| Formula | Case | Theory | Remark | Activation energy from the adsorbed state [eV] | Transition-state energy relative to the separated reactants [eV] | Ea,rev (from adsorbed products) [eV] |
|---|---|---|---|---|---|---|
| Cl-covered Si(001)-2×1, strained by −3.0% in its plane | reaction SiH4(g) + Cl* → H* + SiH3Cl(g) (exchange with a surface group; the two bonds swap partners) at a surface Si atom, surface cell area 2.22 nm² | r2SCAN+rVV10 | not checked against measurements | 1.65 | 1.54 | 1.27 |